Simulation summary

When an O atom (neighbours In at 2.00 Å (which has 4 O), In at 2.08 Å (5 O), In at 2.11 Å (5 O)) in indium zinc oxide (amorphous, 2 In per 1 Zn) (defect-free, quenched sample 7, 1 eV broadening, energy scale calibrated to ZnO's measured peak) is calculated with r2SCAN with a full core hole (remark: such values missed their lab check; a learned potential made the glass), the onset energy of the oxygen K-edge NEXAFS spectrum at the 0.25 Mb level is 530.81 eV, the intensity-weighted mean energy of the O K-edge absorption (528–548 eV) is 538.31 eV and the position of the only O K-edge absorption peak is 536.5 eV.
When iodine at an interstitial site in platinum (space group Fm3̄m, No. 225) (under 1 bar each of HI and H2, if no compound forms) is calculated with RPBE on rescaled r2SCAN geometries (remark: not checked against measurements; run without spin, though r2SCAN would give the crystal moments; the small cell strains the interstitial, raising its energy), the log₁₀ solubility of I (I/host atomic ratio) at 100 °C is -102.0, the log₁₀ solubility of I (I/host atomic ratio) at 400 °C is -58.7 and the log₁₀ solubility of I (I/host atomic ratio) at 800 °C is -38.5.
When barium fluoride (space group Fm3̄m, No. 225) (fluorite-type structure, in tension along [110], other stresses relaxed) is calculated with r²SCAN (remark: this method missed its lab check; in r2SCAN an instability sets in before the peak), the tensile σ_ideal (first true-stress peak) is 9.27 GPa and the σ_ideal/E is 0.136.
When the band of the Si-N stretch of NH2 bonded to Si (mixed with the motion of the slab's own bonds; 4 modes per cell) at the reacting site after the step N-H* + HfCl4 → N-HfCl3* + HCl on α-cristobalite SiO₂(101) surface with 4.9 NH₂/nm² (1.6 nm² cell) is calculated with rev-vdW-DF2 (remark: such values missed their lab check in r2SCAN+rVV10; one of several forms of this termination; the product may have lower forms), the ω_harm (intensity-weighted mean) is 855 1/cm.
We ran transition-state theory with Eckart tunneling on PBE0-D3(BJ)//ωB97X-D3(BJ) on the ZrF₃ + GeH₃F abstraction channel of the gas-phase ZrF₄ + GeH₃ reaction (remark: not checked against measurements) and found that its log10(k∞/cm³ molecule⁻¹ s⁻¹) at 100 °C is -25.8, its log10(k∞/cm³ molecule⁻¹ s⁻¹) at 200 °C is -22.4, its log10(k∞/cm³ molecule⁻¹ s⁻¹) at 300 °C is -20.5 and its log10(k∞/cm³ molecule⁻¹ s⁻¹) at 400 °C is -19.3.
When a free-standing HfO₂ slab (parent phase: polar orthorhombic Pca21, orientation: (101), cation layers: 8) (polar axis c, with 5 H2O taken up on each face per 36 Å² cell) is calculated with r2SCAN+rVV10 (remark: not checked against measurements), the expansion (+) or contraction (−) of the 7–8 cation layer spacing relative to bulk (numbering starts at the face the polarization points toward) is 1.6 %.
We ran r2SCAN on HSE06 geometries on the vacancy-aluminum pair (Vac_O–Al_La) in A-lanthanum oxide (charge -1, spin 1/2, on the O site with 4 La at a mean 2.39 Å, about Cs symmetry, nucleus: La with 7 O at 2.37 to 2.81 Å, 3.91 Å from the atom with the most spin) (remark: hardly checked against measurements for such a metal; the orbital term is left out, and may be large; the isotropic part lacks core polarization) and found that its ¹³⁹La isotropic hyperfine coupling constant is -8.52 MHz and its axial component T of the ¹³⁹La A-tensor (A∥ = a_iso + 2T) is 2.55 MHz.
When interstitial H near the interface of SiO2 on relaxed Si0.5Ge0.5(001) (8.6 Å into the Si0.5Ge0.5 from interface 1, bonded to 2 Si at charge +1, bonded to 1 Si at charge -1) is calculated with HSE06 (remark: one site in one model; shallow levels aren't counted), the lowest-energy charge state with the Fermi level at the Si₀.₅Ge₀.₅ valence band edge is 1 e and the stable charge state at the CBM of Si₀.₅Ge₀.₅ is -1 e.
When palladium substituting for aluminum in α-alumina (space group R3̄c, No. 167) (charge -1, spin 1, about C3 symmetry, nucleus: Pd with 6 O at 2.07 to 2.18 Å, part of the defect and with the most spin) is calculated with HSE06 (remark: transition-metal guests' couplings missed their lab check; the orbital term is left out, and may be large), the anisotropic hyperfine parameter b for ¹⁰⁵Pd (A∥ = a + 2b) is 2.39 MHz.
We ran r2SCAN+rVV10 on Mg- and Nb-codoped o-Hf₀.₅Zr₀.₅O₂ (Pca2₁), Mg at 6.25% and Nb at 12.5% of the cation sublattice (stress-free, one quasi-random Hf13Zr13Nb4Mg2O64 cell, uniform polarization reversal through the tetragonal structure) (remark: the tetragonal structure is distorted) and found that its transition-state volume per cation is 33.37 Å^3 and its calculated band-gap energy (at the transition state) is 3.40 eV.
When a Ga atom (bonded to 4 O; 2.37 Å from the defect) at an O vacancy (charge 0; the missing O was bonded to 2 Ga and 1 Zn; nearest metals Zn at 1.5 Å, Ga at 1.9 Å, Ga at 2.4 Å, Zn at 3.2 Å and Zn at 3.4 Å) in gallium zinc oxide (amorphous, 1 Ga per 2 Zn) is calculated with LAK on r2SCAN geometries (remark: such values missed their lab check; a learned potential made the glass), the ⁷¹Ga C_Q is 20.0 MHz.
We ran r2SCAN-D4//ωB97X-D3(BJ) on the gas-phase abstraction Pt(CH3)3Cp + Cl → Pt(CH2)(CH3)2Cp + HCl (remark: the same calculation in ωB97M-V missed its lab check on transition metals' reaction enthalpies) and found that its 298 K reaction enthalpy is -32.7 kJ mol⁻¹.
We ran PBE0-D3(BJ)//ωB97X-D3(BJ) on the product complex of the gas-phase ligand exchange Mo(CH2CHCH2)Cp(CO)2 + TiCl4 → MoCpCl(CO)2 + Ti(CH2CHCH2)Cl3 (singlet) (remark: not checked against measurements) and found that its H − H(separated reactants) at 298 K is 43.3 kJ mol⁻¹.
We ran DD-r2SCAN on a substitutional cadmium impurity in silicon (net spin 2 μB at charge 0 and 1 μB at charge -1) (remark: the spin is unsure; such values missed their lab check) and found that its vertical emission energy for radiative capture of an electron by the defect in charge state 0 is 0.55 eV, its optical ionization energy (vertical) for electron detrapping from charge -1 is 0.77 eV, its vertical photoluminescence energy for hole capture at charge -1 is 0.37 eV and its optical ionization energy (vertical) for hole detrapping from charge 0 is 0.60 eV.
When an ordered monolayer of the aminosilane C22H49NSi (O-H* + R-SiMe2(NMe2) → O-SiMe2R* + HNMe2, R = octadecyl) on hydroxylated rutile SnO2(110), with 4.7 terminal OH and 4.7 bridging OH per nm² is calculated with BEEF-vdW on rev-vdW-DF2 geometries (remark: this kind of calculation missed its lab check; sensitive to the slab's thickness), the packing density with the lower energy per molecule (2.33 vs. 3.11) is 2.33 molecules/nm².
We ran r²SCAN on the bound P–vacancy pair, with the vacancy on the N site, in zirconium nitride (space group Fm3̄m, No. 225) (P next to 6 Zr, including the vacancy's formation, P taken from P2 gas, removed N referred to the pure element) (remark: not checked against measurements) and found that its E_sol (no ZPE) is 2.37 eV and its dissolution energy including zero-point vibrational energy is 2.43 eV.
When polar orthorhombic (Pca21) HfO2 with Y on 6.25% of the cation sites and compensating vacancies on 1.56% of the O sites ((001) film at -3% biaxial strain, one quasi-random Hf30Y2O63 cell, uniform polarization reversal with oxygen crossing the cation planes, through Pbcm) is calculated with HSE06 on r2SCAN+rVV10 geometries, the calculated band-gap energy (at the transition state) is 4.69 eV.
When one NH3 molecule in borosilicate glass with an atomic ratio B:Si = 4:15 (modeled as Si₃₀B₈O₇₂) (at one cell's lowest site, centred 2.09 Å from the nearest atom of the undisturbed glass, closest contact N to B 1.65 Å, at rest) is calculated with r2SCAN+rVV10 (remark: the glass is a bond-switching model), the net AIM charge on the molecule is 0.08 e, the maximum intramolecular bond distance is 1.027 Å, the max. atomic displ. (host atoms) is 0.38 Å and the E_strain (glass) is 1.29 eV.
We ran optB86b-vdW on a bilayer of α-In2Se3-type Al2Te3 (fourfold side down) sliding from AbBcA BcCaB to AbBcA CaAbC stacking (sites lettered from the bottom, anions in capitals) (remark: not checked against measurements) and found that its lattice constant (fixed at the monolayer value) is 4.090 Å.
When the reaction MoHCp2Cl* → MoCp2Cl* + H* on Mo(110) is calculated with rev-vdW-DF2 (remark: this method missed its lab check; an adsorbate's ring lies on the surface, and has nearly left its metal), the reaction barrier measured from the adsorbed reactant is 0.22 eV.
We ran ωB97M-V/SMD//B3LYP-D4 with no outer waters on the complexation reaction [Fe(H₂O)₆]³⁺ + C₇H₄O₃²⁻ = [Fe(C₇H₄O₃)(H₂O)₄]⁺ + 2 H₂O in water (ligand, in any protonation state: salicylate) (remark: this method missed its lab check; the method's mean absolute error on like measurements is 9.3 log units) and found that its base-10 logarithm of the binding constant K at 25 °C is 38.7 and its standard Gibbs energy of reaction (ΔrG°) at 25 °C is -220.8 kJ mol⁻¹.
When an O atom (neighbours Zn at 1.89 Å (which has 4 O), Zn at 1.96 Å (4 O), Zn at 1.99 Å (4 O), Zn at 2.00 Å (4 O)) in gallium zinc oxide (amorphous, 1 Ga per 5 Zn) (defect-free, quenched sample 1, 1 eV broadening, energy scale calibrated to ZnO's measured peak) is calculated with LAK with a full core hole on r2SCAN geometries (remark: not checked against measurements; a learned potential made the glass), the O K-edge XANES peak height (absolute cross section, peak 1 of 2) is 1.22 Mb and the O K-edge XAS intensity at the top of peak 2 of 2 (as a cross section) is 0.45 Mb.
We ran PBEsol on HSE06 geometries on the fluorine-fluorine pair (F_O–F_O) in hafnon (hafnium silicate) (charge +1, spin 1/2, about C2 symmetry, nucleus: O with 1 Si at 1.63 Å and 2 Hf at 2.19 to 2.24 Å, 1.63 Å from the atom with the most spin, mean of 2 alike) (remark: this charge is never the stable one; the sign means little, as η is near 1) and found that its eQV_zz/h at the ¹⁷O nucleus is -3.07 MHz.
We ran r2SCAN+rVV10 on a freestanding ZrO₂ membrane with (1̄11) faces and 6 cation layers, derived from the monoclinic P21/c polymorph (bare, doped with 1 La for Zr and 1 F for O per 44 Å² cell, dopants in the middle layers) (remark: not checked against measurements) and found that its average effective coordination number (ECN) of lanthanum atoms is 6.8, its average bond length d_avg at the La site is 2.355 Å, its mean QTAIM charge of La is 2.16 e, its mean cation coordination number of F is 3, its average bond length d_avg at the F site is 2.250 Å and its mean QTAIM charge of F is -0.80 e.
We ran r2SCAN+rVV10 on rev-vdW-DF2 geometries on an ordered monolayer of the sulfonic acid C18H38O3S (R-SO3H → RSO3* + ½ H2, R = octadecyl) on unmodified rhodium (111) (remark: this kind of calculation missed its lab check) and found that its optimal packing density among 3.22, 4.02 and 4.6 (lowest energy per molecule) is 4.02 molecules/nm².
When V single atom on defective free-standing 1H-MoTe₂ monolayer with one missing Mo atom is calculated with rev-vdW-DF2 on r2SCAN+rVV10 geometries (remark: not checked against measurements; leaving the opening costs more), the penetration barrier through the sheet from the most stable site is 6.53 eV.
We ran LAK on r2SCAN geometries on an In atom (bonded to 6 O; 2.86 Å from the defect) at interstitial H (charge -1; as a hydroxyl; nearest metals Ga at 2.3 Å, Ga at 2.3 Å, Ga at 2.7 Å, In at 2.8 Å and In at 2.9 Å) in amorphous 2:3:1 indium-gallium-zinc oxide (remark: such values missed their lab check, which had only other elements; a learned potential made the glass; metals trap two of the electrons, and in HSE06 such forms are almost never as stable as charge +1) and found that its ¹¹⁵In NQCC (C_Q) is -160 MHz.
When one impact of a neutral 25 eV Ar atom on β-Si₃N₄(0001) terminated by 6.0 NH₂ and 6.0 NH per nm², dosed with 5.3 HCl per nm² (incident along the normal, on a line that passes 1.56 Å from Cl 2.5 Å above the top and 0.60 Å from H 0.7 Å above the top, slab at 0 K, depths below the host's highest atom, negative above it) is calculated with r2SCAN molecular dynamics (remark: one trajectory, not a mean), the projectile depth at 1.2 fs is -5.86 Å, the projectile depth at 7.1 fs is -5.21 Å, the projectile depth at 13 fs is -4.56 Å, the projectile depth at 19 fs is -3.93 Å, the projectile depth at 25.3 fs is -3.32 Å and the projectile depth at 32.1 fs is -2.73 Å.
When the hydrogen-scandium pair (Hᵢ–Sc_Si) in 4H-silicon carbide (space group P6₃mc, No. 186) (on the quasi-cubic site of Si, net spin 1 μB at charge -1 and 0 μB at charge -2, in a metastable form at charge -1) is calculated with r²SCAN (remark: one charge is never the lowest (negative U); such values missed their lab check), the emission bandwidth at 0 K for electron capture by a center of charge -1 is 0.43 eV and the full width at half maximum of the emission band at 0 K for hole capture at charge -2 is 0.30 eV.
When the Ta-decorated Σ5 (310)[001] symmetric tilt grain boundary in bcc W (substituting for W, 6.3 solute atoms per nm²) is calculated with r²SCAN, the minimum Ta–W separation is 2.74 Å, the nearest-neighbor Ta-Ta distance (shortest) is 3.17 Å, the Ta solute Bader net charge is 0.77 e and the change in grain boundary normal expansion with respect to the clean boundary is 0.10 Å.
We ran GGA-PBEsol on a rutile cell of 16 TiO₂ formula units with 1 Ti replaced with Sc and 1 Li inserted interstitially (lowest arrangement found, stress-free, space group P1) (remark: not checked against measurements; the rutile cell can't hold a distortion that may lower it) and found that its calculated band-gap energy is 1.98 eV.
We ran HSE06 on tantalum at an interstitial site in gallium arsenide (net spin 2 μB at charge +1 and 1 μB at charge 0) (remark: from an extrapolated curve; such barriers missed their lab check, and real ones can be far lower) and found that its ΔEb for hole capture, q = 0 (classical, from potential energy curves along the configuration coordinate) is 2.20 eV.